bare anatase TiO2(101), surface Ti atom (bonded to 5 O, and to O of the adsorbate; 0.9 Å below the adsorbate-free surface's top heavy atom; one of 2 alike) beside intact adsorbed W(CO)6, coverage 0.86 per nm² by r2SCAN ΔSCF on r2SCAN+rVV10 geometries (remark: its lab check passed, but had no case like this; less sure for a transition metal in a compound) => initial-state component of the Ti 2p3/2 binding energy shift with respect to the substrate line -0.32 eV
O vacancy with added N near the interface of monoclinic HfO2(001) on amorphous SiO2, m-HfO2 side of interface 1, defect-interface separation 2.5 Å by HSE06 (remark: one site in one model; not checked against measurements) => passivation reaction energy (negative if exothermic) exchanging atoms with N2 molecules (Fermi level at mid-gap of monoclinic HfO2) -0.55 eV, passivation reaction energy (negative if exothermic) from NH3, releasing 3/2 H2 (Fermi level at mid-gap of monoclinic HfO2) 0.56 eV
amorphous In-Ga-Zn oxide (In:Ga:Zn = 2:3:1), Ga atom (bonded to 4 O at 1.84 to 1.90 Å) (the lower in coupling of 2 such), defect-free, quenched sample 6 by HSE06 on r2SCAN geometries (remark: such values missed their lab check; a learned potential made the glass) => ⁷¹Ga C_Q 9.0 MHz
hydroxyl-covered hexagonal La2O3(0001) bearing 10.0 OH groups per square nanometer, N atom (in C7H11NZr; bonded to 2 C and Zr; accepting an H bond from O) of the adsorbed product of the step O-H* + O-Zr(C5H5)(NMe2)2* → (O)2Zr(C5H5)(NMe2)* + HNMe2 (earlier: ZrCp(NMe2)3 binds at O-H and loses NMe2 as HNMe2), θ = 0.83 nm⁻² by r2SCAN ΔSCF on r2SCAN+rVV10 geometries (remark: not checked against measurements; one of several forms of this termination; the surface is metastable, as it has a lower form; the product may have lower forms) => initial-state part of the N 1s shift (relative to N bonded to 2 C and Zr in gaseous ZrCp(NMe2)3, a mean over 3 such atoms) -1.05 eV
an extra Zn atom in amorphous TaB2, relaxed from the largest voids, mean over sites by RPBE on r2SCAN geometries (remark: not checked against measurements; a learned potential made the glass) => incorporation energy with respect to bulk Zn 1.39 eV
near-interfacial C_i defect in the SiO2-on-4H-SiC(1-100) structure, in amorphous SiO2, 1.0 Å from interface 2, coordinated by 1 C and 3 Si in charge state +2 and by 1 C and 2 Si in charge state -2 by TASK (remark: one site in one model; one charge is only metastable; includes a wider rearrangement of the stack; the defect moves or rebonds away from this site; not converged with the cell's size; its depth differs with its charge; the same calculation in HSE06 missed its lab check) => defect level (0/-2) above E_V of 4H-SiC 3.54 eV
bare TiN(100), C atom (in C9H21O3Ti; bonded to 3 H and C; one of 6 alike) of the adsorbed product of the step Ti(OiPr)4 → Ti(OiPr)3* + OiPr*, coverage 0.86 per nm² by RPBE ΔSCF on r2SCAN+rVV10 geometries (remark: not checked against measurements; not fully relaxed in its magnetic state; the product may have lower forms; the hole is probably overscreened in this small cell) => core-level C 1s binding-energy shift (relative to C bonded to 3 H and C in gaseous Ti(OiPr)4, after adding the adsorbate-free surface's work function) -1.36 eV
anatase cell of 16 TiO2 units with 1 Al and 1 V occupying Ti positions, lowest-energy configuration found, zero stress, space group Pm, axes of the ideal anatase cell with a ≤ b by LDA (remark: not checked against measurements) => unit-cell edge length a 3.728 Å, lattice parameter b 3.730 Å, unit cell parameter c 9.425 Å, V/Z 32.76 Å^3, maximum lattice angle deviation from 90° 0.2 °
Ru(CH2CHCHCH2)(PhEt) adsorbed on Ru(0001), PhEt: ethylbenzene by detailed balance with unit sticking on RPBE//rev-vdW-DF2 (remark: the same calculation in rev-vdW-DF2 missed its lab check on binding energies; a bond is so stretched that an adsorbate may be little more than its pieces) => log10 of the desorption rate constant in s⁻¹ at 200 °C 9.5, log10 of the desorption rate constant in s⁻¹ at 300 °C 10.9, log10 of the desorption rate constant in s⁻¹ at 400 °C 11.9
monoclinic HfO2 [P2_1/c, no. 14], substitutional W impurity at the Hf site paired with a vacancy on the O sublattice (WHf–VO), O site type: 3 × Hf at mean 2.08 Å, spin polarization 1 μB at q = +3 and 2 μB at q = +2 by HSE06 (remark: the spin is unsure; the pair isn't bound at some charges; such barriers missed their lab check, and real ones can be far lower) => height of the crossing point above the initial-state minimum in the configuration coordinate diagram, electron capture at q = +3 0.87 eV, ΔE_b for e⁻ capture (Marcus), initial charge state +3 0.74 eV
chlorine-on-oxygen substitutional defect in amorphous indium-gallium-zinc oxide (In:Ga:Zn molar ratio of 1:4:1), site mean by HSE06 (relaxed in HSE06) (remark: a learned potential made the glass; not checked against measurements; the sites that gave a value needn't be typical; some of the neutral vacancies are shallow in r2SCAN, and may ionise in a larger cell) => Fermi level, counted upwards from the conduction band minimum, at which the ion takes two electrons and parts into a neutral O vacancy and a distant ion (charge +1) 0.27 eV
ordered Hf0.5Zr0.5O2 [Pc, no. 7], substitutional Ta impurity at the Hf site paired with a native O interstitial (Ta_{Hf}–O_{i}), atomically ordered alloy, global-minimum geometry for each charge state q by r²SCAN (remark: not checked against measurements) => minimum principal component of the elastic dipole tensor, charge state +1, Fermi level at the valence band maximum (positive for expansion) -5.5 eV, elastic dipole P_mid (intermediate eigenvalue, positive for outward expansion of the crystal), charge +1, E_F = VBM 5.6 eV, largest principal elastic dipole component, q = +1, Fermi level referenced to and set at the VBM (positive sign for lattice dilation) 10.7 eV
gas-phase dissociative electron attachment e⁻ + WCl5(NMe3) → WCl4(NMe3) + Cl⁻ by B2GP-PLYP-D3(BJ)//ωB97X-D3(BJ) (remark: not checked against measurements) => thermochemical reaction threshold ΔE(0 K) -0.87 eV
β-Ga2O3 [C2/m], Cl on O's site next to Li on Ga's site, charge -1, on the Ga site with 4 O at 1.84 to 1.87 Å and the O site with 3 Ga at 1.84 to 1.94 Å, atom: O with 2 Ga at 1.78 to 1.83 Å and 1 Li at 1.81 Å, 1.8 Å from the defect by PBEsol ΔSCF on r2SCAN geometries (remark: such values missed their lab check) => O 1s binding energy shift with respect to the corresponding site in the pristine bulk -1.62 eV, ΔE_B(O 1s) relative to the perfect-crystal O site average -1.51 eV
interstitial O near the Al2O3/GaAs(001) interface, the GaAs being Ga-terminated, 0.5 Å into the GaAs from interface 2, the lower cation-terminated (001) face of GaAs against Al2O3, bonded to 1 As + 1 Ga at charge 0, bonded to 1 Al + 2 Ga at charge -2, Fermi level at the VBM of GaAs, against O2 molecules by HSE06 (remark: one site in one model; its depth differs with its charge; not checked against measurements) => formation energy (q = -1) 0.56 eV, formation energy (q = -2) 0.88 eV
Al on W's site beside a vacancy of S in free-standing monolayer 2H-WS2 by HSE06 (remark: such sites, shapes and spins missed their lab check) => shortest Al–S interatomic distance at charge +1 2.28 Å, Q_B(Al) at q = +1 2.34 e, total magnetic moment (spin only) in charge state 0 1 μ_B, shortest Al–S interatomic distance at charge 0 2.29 Å, Q_B(Al) at q = 0 2.35 e, total magnetic moment (spin only) in charge state -1 0.0 μ_B
surface reaction CO(ads) → C(ads) + O(ads) on Co/Si-terminated CoSi(100) with 3.4 CO per nm² coadsorbed, supercell area of 1.17 nm² by RPBE//rev-vdW-DF2 (remark: not checked against measurements; the surface itself rearranges) => ΔE of reaction with adsorbates at infinite separation 1.89 eV
diamond-cubic Ge [Fd-3m], In on Ge's site next to S on Ge's site, in its lowest form at each charge by HSE06 (remark: a charge isn't stable at this strain) => (0/-1) charge transition level above the VBM at +1.5% hydrostatic volume change 0.753 eV, (0/-1) transition level above the valence band maximum under +2% biaxial (001) in-plane strain, for the lowest-energy orientation 0.543 eV, (0/-1) charge transition level above the VBM at -1% strain under uniaxial stress along [110], most favorable defect orientation 0.655 eV, (0/-1) charge transition level above the VBM at +1% strain under uniaxial stress along [110], most favorable defect orientation 0.673 eV
hydroxylated (101) face of α-cristobalite SiO2 with 4.9 OH nm⁻² present as single silanols, band of the O-H stretch of weakly hydrogen-bonded OH bonded to Si (the lower in wavenumber of 2 such; one mode per cell) at the reacting site after the step O-SiMe3* + MoO2Cl2 → O-MoO2Cl* + SiMe3Cl (earlier: SiMe3(NMe2) binds at O-H and loses NMe2 as HNMe2), 1.6 nm² surface cell by PBEsol (remark: the product may have lower forms) => average length of the stretching bonds 0.978 Å
initially bare rutile GeO2(110), after replacing 2.8 O per nm² by S, 1.07 nm² supercell by RPBE//r2SCAN+rVV10 (remark: sensitive to the slab's thickness) => vacuum potential energy step change from the unmodified surface, relative to the deep-slab potential -0.03 eV
t-phase HfO2 (P42/nmc) with 6.25% La (cation-site basis) and 1.56% compensating O vacancies (O-site basis), on a (001) polar-phase template at 0% epitaxial strain, in its own energetically favored orientation, one Hf30La2O63 quasirandom configuration by HSE06 on r2SCAN+rVV10 geometries (remark: not checked against measurements; the tetragonal cell is distorted, and is tetragonal only on average) => offset of the highest occupied level from that of the polar Pca2_1 film, aligned at the anions 0.07 eV, ΔE_CBM vs polar Pca21 film (anion alignment) 0.85 eV
wurtzite AlN [P6_3mc, no. 186], substitutional O impurity at the N site paired with a substitutional Zn impurity at the Al site (ON–ZnAl), charge +1, spin 1/2, about Cs symmetry, nucleus: Al with 4 N at 1.87 to 1.91 Å, 1.91 Å from the atom with the most spin by DD-PBE0 on HSE06 geometries (remark: the isotropic part lacks core polarization) => a_iso(²⁷Al) -21.8 MHz, ²⁷Al anisotropic hyperfine constant b (A∥ = a + 2b) 1.43 MHz
a shorted capacitor of wurtzite Al0.67Sc0.33N (0001) on Pt(111) and under Ti(0001), 8 cation planes thick, ordered alloy with zigzag chains of the rarer cation, fcc Pt and hcp Ti strained to fit the film, single domain, polarized toward the top interface by r2SCAN+rVV10 (remark: not checked against measurements) => mean cation–anion relative polar displacement along the plane normal in the bulk 0.50 Å
In-Ga-O in the amorphous phase (In:Ga at. ratio 1:2), Ga atom (bonded to 4 O; 3.23 Å from the defect) at interstitial H (charge -1; as a hydroxyl; nearest metals Ga at 2.4 Å, Ga at 2.5 Å, Ga at 2.5 Å, In at 2.9 Å and Ga at 3.2 Å) by r²SCAN (remark: such values missed their lab check; a learned potential made the glass; metals trap two of the electrons, and in HSE06 such forms are almost never as stable as charge +1) => ⁷¹Ga C_Q -14.5 MHz, EFG tensor asymmetry 0.86
gas-phase ion-pair formation e⁻ + Y(NH2)(OiPr)2 → Y(NH2)(OiPr)⁺ + OiPr⁻ + e⁻ by B2GP-PLYP-D3(BJ)//ωB97X-D3(BJ) (remark: not checked against measurements) => thermochemical reaction threshold ΔE(0 K) 8.56 eV
excess oxygen atom in a-Ti47N33O20, one model cell, bottleneck saddle of the easiest infinite path, saddle neighbours Ti 1.93/2.00/2.08/2.15 Å, ZPE not included by PBEsol on rescaled r2SCAN geometries (remark: not checked against measurements; the glass itself settled at a site, which makes this unsure; a most stable site has a host atom moved to another place, and a lower one may have been missed; an unconverged hop may be higher; exchange with the host's own atoms wasn't searched, and may be easier; for H in metallic glasses such barriers are mostly above the measured ones; a learned potential made the glass) => activation energy for diffusion Q_d 3.18 eV
gaseous WCl5(OSiMe3), name: pentachloro(trimethylsiloxo)tungsten by ωB97X-D3(BJ) => zero-point vibrational energy 3.355 eV
CH2OH adsorbed on the Rh(211) surface precovered with 5.6 × 10^14 Cl atoms/cm², supercell area of 1.07 nm² by rev-vdW-DF2 => shortest adsorbate-to-substrate C–Rh bond distance 2.08 Å, shortest adsorbate-to-substrate O–Rh bond distance 2.20 Å, r(C–H) within the adsorbate 1.10 Å, r(C–O) within the adsorbate 1.44 Å, r(O–H) within the adsorbate 1.00 Å
cassiterite (SnO2), substitutional In impurity at the Sn site (InSn), total magnetic moment 1 μB for q = 0 and 0 μB for q = -1 by HISS (remark: such barriers missed their lab check, and real ones can be far lower) => height of the crossing point above the initial-state minimum in the configuration coordinate diagram, electron capture at q = 0 0.36 eV, ΔE_b for e⁻ capture (Marcus), initial charge state 0 0.39 eV, classical h⁺ capture barrier (CCD curve crossing, q_initial = -1) 0.00 eV, Marcus activation energy for hole capture by the defect in charge state -1 0.01 eV
reaction CH3C(CH2)CH2* → tmm* + H* on Al/Ru-terminated RuAl(110), tmm: trimethylenemethane by optB88-vdW//rev-vdW-DF2 (remark: the same calculation in rev-vdW-DF2 missed its lab check; a stray imaginary mode, so a lower structure may lie near) => energy barrier for the surface reaction from the adsorbed initial state 0.66 eV
gaseous ScCl2(SH), name: dichloro(sulfanyl)scandium by binary-encounter-Bethe (BEB) theory on G0W0 levels//ωB97X-D3(BJ) (remark: not checked against measurements) => electron-impact ionization rate constant (Maxwellian EEDF, T_e = 2 eV) 3.6e-16 m³/s, electron-impact ionization rate constant (Maxwellian EEDF, T_e = 3 eV) 3.3e-15 m³/s, electron-impact ionization rate constant (Maxwellian EEDF, T_e = 5 eV) 2.2e-14 m³/s, electron-impact ionization rate constant (Maxwellian EEDF, T_e = 10 eV) 1.1e-13 m³/s
4H-SiC, substitutional Mg impurity at the Si site paired with a vacancy on the Si sublattice (MgSi–VSi), kk configuration on Si sites, total magnetic moment 0 μ_B for q = 0 and 1 μ_B for q = -1, metastable configuration for q = -1 by HISS (remark: the same atoms are lower as another defect; the spin is unsure; may be a broken-symmetry spin state; such values missed their lab check) => spectral width of the emission at T = 0 K (e⁻ capture, initial q = 0) 0.42 eV, 0 K emission peak width (FWHM) for capture of a VBM hole by the -1 charge state 0.45 eV